Simulation summary

Compound & Case & Method & Remark & Shortest bond length Zn-O [Å] & Longest bond length Zn-O [Å] & Bond length Zn-Cl (to the adsorbate) [Å] \\
\hline
pristine surface of amorphous InGaZnO$_{4}$ & surface Zn atom (bonded to 3 O, and to Cl of the adsorbate; 1.7 Å below the adsorbate-free surface's top heavy atom) beside intact adsorbed ZrCl4, at a coverage of 0.86/nm² & r2SCAN+rVV10 & one small patch, and a learned potential made the glass & 1.92 & 2.00 & 2.30 \\